First-principles data

Th(TeO3)2 (P21/c) | DFT-r2SCAN | mean atomic volume 16.3 Å^3/atom
VAl (Pmma) | DFT-r2SCAN | mean atomic volume 14.3 Å^3/atom
TaW7 (R-3m) | DFT-r2SCAN | mean atomic volume 16.1 Å^3/atom
Al$_{2}$GaCu$_{8}$ (C2/m, #12) | DFT-r2SCAN | mean atomic volume 12.2 Å^3/atom
RuFeTi$_{2}$ (P4/mmm, #123) | DFT-r2SCAN | mean atomic volume 13.7 Å^3/atom
Ca2LaAl (P4mm) | DFT-r2SCAN | mean atomic volume 34.6 Å^3/atom
Ba2CuGa3Al4 (P-4m2) | DFT-r2SCAN | mean atomic volume 22.1 Å^3/atom
Mn$_{3}$O$_{2}$F$_{4}$ (C2, #5) | r²SCAN+U | mean atomic volume 11.6 Å^3/atom
Ti$_{2}$Ca$_{5}$N$_{6}$ (P$\bar{1}$, #2) | DFT-r2SCAN | mean atomic volume 15.0 Å^3/atom
Co$_{3}$La$_{2}$Ge$_{5}$ (Ibam, #72) | DFT-r2SCAN | mean atomic volume 17.5 Å^3/atom
Pt$_{3}$MgB (C2, #5) | DFT-r2SCAN | mean atomic volume 14.0 Å^3/atom
C$_{17}$H$_{12}$BrClN$_{2}$O (P$\bar{1}$, #2) | r²SCAN+rVV10 | mean atomic volume 10.7 Å^3/atom
HoDyRb$_{2}$Te$_{4}$ (P2/m, #10) | r²SCAN+rVV10 | mean atomic volume 36.4 Å^3/atom
BS2F3 (C2/c) | r²SCAN+rVV10 | mean atomic volume 18.1 Å^3/atom
SnAl$_{2}$Pt$_{7}$ (I4/mmm, #139) | DFT-r2SCAN | mean atomic volume 16.2 Å^3/atom
RuTiSr$_{2}$O$_{6}$ (Fm$\bar{3}$m, #225) | DFT-r2SCAN | mean atomic volume 12.0 Å^3/atom
ordered Mg$_{0.5}$Hg$_{0.5}$Cl (R$\bar{3}$m, #166) | r²SCAN+rVV10 | mean atomic volume 27.5 Å^3/atom
CuCrTe4 (C2/m) | r²SCAN+rVV10 | mean atomic volume 25.5 Å^3/atom
PdRhNi (Pmm2, #25) | DFT-r2SCAN | mean atomic volume 13.3 Å^3/atom
ReTeSeCl$_{4}$ (I$\bar{4}$, #82) | r²SCAN+rVV10 | mean atomic volume 27.6 Å^3/atom
PbPt$_{2}$Yb$_{2}$ (P4/mbm, #127) | DFT-r2SCAN | mean atomic volume 22.1 Å^3/atom
SrNpF6 (Fm-3m) | r²SCAN+U | mean atomic volume 24.2 Å^3/atom
SrPtV2O8 (P-3m1) | DFT-r2SCAN | mean atomic volume 14.8 Å^3/atom
CrPSeS$_{3}$ (C2/m, #12) | r²SCAN+rVV10 | mean atomic volume 20.9 Å^3/atom